First-principles data

Q: What does transition-state theory on HSE06-D3(BJ)//r²SCAN+rVV10 give for the reaction SiH4 → SiH3* + H* on bare Si(100) slab with buckled Si–Si dimers in p(2×2) periodicity (supercell area 1.18 nm², p_gas = 10 Pa) (remark: r2SCAN+rVV10 missed its lab check on sticking probabilities; a lower path may exist)?
A: The Arrhenius activation energy at 250 °C, relative to the adsorbed state is 0.30 eV, the log k (base 10, k in s⁻¹) for the surface reaction from the adsorbed state at 250 °C is 9.2, the base-10 logarithm of the reverse rate coefficient in s⁻¹ at 250 °C is -6.9 and the log10 of the reaction probability at 250 °C is -1.0.

Q: What does transition-state theory on optB88-vdW//r²SCAN+rVV10 give for the reaction C5HF6O2* + H2O → Hhfac + OH* at a full inhibitor layer of hexafluoroacetylacetone (enol) (bound by Hhfac → C5HO2F6* + ½ H2; 2.5 per nm²) on bare Ru(0001) (1.57 nm² cell, gas at 10 Pa) (remark: r2SCAN+rVV10 missed its lab check on layers' densities and losses; includes a rearrangement of the surface)?
A: The Arrhenius activation energy at 250 °C, relative to the adsorbed state is 0.77 eV and the log k (base 10, k in s⁻¹) for the surface reaction from the adsorbed state at 250 °C is 5.3.

Task: estimate the transition-state theory on r²SCAN+rVV10 result for the reaction Ru(acac)2(CO)2 → Ru(acac)2(CO)* + CO (Ru(acac)2(CO)2 = bis(acetylacetonato)dicarbonylruthenium) at a full inhibitor layer of (dimethylamino)trimethylsilane (bound by SiMe3(NMe2) + H* → SiC3H9* + C2H7N; 2.8 per nm²) on non-crystalline SiO2 with 4.1 surface OH groups per square nanometer (supercell area 1.45 nm², p_gas = 10 Pa) (remark: not checked against measurements; a higher saddle may lie on the way; from a constrained structure, not a true saddle; one patch of a glass that a learned potential made; the slab has a lower form; with estimated vibrations).
Answer: Arrhenius activation energy at 250 °C, relative to the adsorbed state 3.13 eV, log₁₀ of the Arrhenius prefactor for the surface reaction starting from the adsorbed state, in s⁻¹, at 250 °C 11.0, log k (base 10, k in s⁻¹) for the surface reaction from the adsorbed state at 250 °C -19.1, base-10 logarithm of the reverse rate coefficient in s⁻¹ at 250 °C 8.8 and log10 of the reaction probability at 250 °C -31.1

Task: estimate the transition-state theory on optB88-vdW//r²SCAN+rVV10 result for the reaction NH2* + BuSH → SBu* + NH3 (BuSH = butanethiol) on amorphous Si2N2O functionalized with NH2 at 1.7/nm², OH at 3.4/nm² and NH at 3.4/nm² (supercell area 1.18 nm², p_gas = 10 Pa) (remark: r2SCAN+rVV10 missed its lab check on sticking probabilities; its edge-sharing tetrahedra may be unusually reactive; one patch of a glass that a learned potential made; the slab has a lower form).
Answer: Arrhenius activation energy at 250 °C, relative to the adsorbed state 1.20 eV, log k (base 10, k in s⁻¹) for the surface reaction from the adsorbed state at 250 °C -0.1, base-10 logarithm of the reverse rate coefficient in s⁻¹ at 250 °C 3.6 and log10 of the reaction probability at 250 °C -9.9

Q: What does transition-state theory on rev-vdW-DF2//r²SCAN+rVV10 give for the reaction Ru(EtCp)2 → C14H17Ru* + H* (by C-H scission; Ru(EtCp)2 = bis(ethylcyclopentadienyl)ruthenium) at a full inhibitor layer of acetic acid (bound by AcOH → C2H3O2* + ½ H2; 7.4 per nm²), less one molecule per cell, on clean (110) surface of tungsten (supercell area 1.48 nm², p_gas = 10 Pa) (remark: not checked against measurements; with estimated vibrations)?
A: The Arrhenius activation energy at 250 °C, relative to the adsorbed state is 1.57 eV, the log k (base 10, k in s⁻¹) for the surface reaction from the adsorbed state at 250 °C is -2.5, the base-10 logarithm of the reverse rate coefficient in s⁻¹ at 250 °C is 10.2 and the log10 of the reaction probability at 250 °C is -18.3.

Task: estimate the transition-state theory on r²SCAN+rVV10 result for the reaction Ru(EtCp)2 → C14H17Ru* + H* (by C-H scission; Ru(EtCp)2 = bis(ethylcyclopentadienyl)ruthenium) at a full inhibitor layer of acetylacetone (enol) (bound by Hacac → C5H7O2* + ½ H2; 3.3 per nm²), less one molecule per cell, on clean (110) surface of molybdenum (supercell area 1.54 nm², p_gas = 10 Pa) (remark: not checked against measurements; an unconfirmed saddle; with estimated vibrations).
Answer: Arrhenius activation energy at 250 °C, relative to the adsorbed state 1.29 eV, log₁₀ of the Arrhenius prefactor for the surface reaction starting from the adsorbed state, in s⁻¹, at 250 °C 12.9, log k (base 10, k in s⁻¹) for the surface reaction from the adsorbed state at 250 °C 0.5, base-10 logarithm of the reverse rate coefficient in s⁻¹ at 250 °C 0.2 and log10 of the reaction probability at 250 °C -10.6

Task: estimate the transition-state theory on optB88-vdW//r²SCAN+rVV10 result for the reaction O-H* + Ru(tmm)(CO)3 → O-Ru(CO)3(tmm·H)* (Ru(tmm)(CO)3 = tricarbonyl(trimethylenemethane)ruthenium) at a full inhibitor layer of acetylacetone (enol) (bound by Hacac + OH* → C5H7O2* + H2O; 3.6 per nm²), less one molecule per cell, on amorphous Al2O3 with 7.2 OH per nm² (1.11 nm² cell, gas at 10 Pa) (remark: not checked against measurements; an unconfirmed saddle; one patch of a glass that a learned potential made; the slab has a lower form; with estimated vibrations).
Answer: Arrhenius activation energy at 250 °C, relative to the adsorbed state 1.57 eV, log k (base 10, k in s⁻¹) for the surface reaction from the adsorbed state at 250 °C -3.2, base-10 logarithm of the reverse rate coefficient in s⁻¹ at 250 °C 4.0 and log10 of the forward turnover frequency in s⁻¹ at 250 °C, neglecting the reverse reaction -11.8

Task: estimate the transition-state theory on rev-vdW-DF2//r²SCAN+rVV10 result for the reaction Mo(cht)(CO)3 → Mo(cht)(CO)2* + CO* (Mo(cht)(CO)3 = tricarbonyl(cycloheptatriene)molybdenum) at a full inhibitor layer of butylphosphonic acid (bound by BuPO3H2 → PC4H10O3* + ½ H2; 5.6 per nm²) on clean (100) surface of TiN (supercell area 1.78 nm², p_gas = 10 Pa) (remark: not checked against measurements; a surface atom is drawn up, over an unknown barrier; from a constrained structure, not a true saddle; its electronic state is in doubt; with estimated vibrations).
Answer: Arrhenius activation energy at 250 °C, relative to the adsorbed state 9.33 eV, log k (base 10, k in s⁻¹) for the surface reaction from the adsorbed state at 250 °C -79.0 and log10 of the reaction probability at 250 °C -94.4